With LAK on r2SCAN geometries, we obtain for an O atom (bonded to 1 Ga and 2 Zn at 1.79 to 1.99 Å) in amorphous Ga-Zn oxide (Ga:Zn = 1:1) (defect-free, quenched sample 3) (remark: such values missed their lab check; a learned potential made the glass) a quadrupole coupling C_Q of ¹⁷O of 3.37 MHz.